Simulation summary

Calculations on the H–N complex (Hᵢ–N_B) in h-boron nitride [P6₃/mmc] (at the measured lattice, charge -2, spin 1/2, about C1 symmetry, nucleus: B with 3 N at 1.43 to 1.44 Å, 2.39 Å from the atom with the most spin) with r2SCAN on HSE06 geometries yield a quadrupole coupling eQVzz/h of ¹¹B of 4.10 MHz and a net spin on the atom (in its Voronoi cell) of 0.023 electrons.